{"compound": "rhombohedral La2PtSe", "space_group": "R-3m", "method": "MACE-MPA-0 (machine-learned potential)", "lowest zone-center optical phonon frequency (negative if imaginary) [cm-1]": 71.34}
{"compound": "trigonal Au2Hg2MgY", "space_group": "P-3m1", "system": "same cell size and shape as MgYAu2Zn2", "method": "mBEEF", "average DOS within approximately ±0.2 eV of the Fermi level [states/eV per atom]": 0.374}
{"compound": "Ti6PdSb2", "space_group": "P-62m", "method": "optB86b-vdW", "enthalpy of formation [eV per atom]": -0.43}
{"compound": "cubic AgCo4Ti", "space_group": "F-43m", "method": "LDA", "net magnetization [Bohr magnetons per atom]": 0.69}
{"compound": "anatase O2Ti", "system": "shear strain of +3% between the [100] and [001] directions", "method": "rigid-ion Morse (force field)", "energy difference ΔE with respect to the unstrained lattice [meV per atom]": 2.388, "shear stress [GPa]": 2.211}
{"compound": "tetragonal Ga2Ni3W", "space_group": "P4/mmm", "method": "PET-OMat-S (machine-learned potential)", "remark": "without LO-TO splitting", "ω_max(Γ) [cm-1]": 225}
{"compound": "rhombohedral BBr2MgO3TlZn", "space_group": "R3", "method": "LDA+U", "hole effective mass (harmonic mean over directions) [mₑ]": 2.079}
{"compound": "trigonal BaLuP2Pd2", "space_group": "P-3m1", "method": "PET-OMat-S (machine-learned potential)", "mean atomic volume [Å³/atom]": 21.3}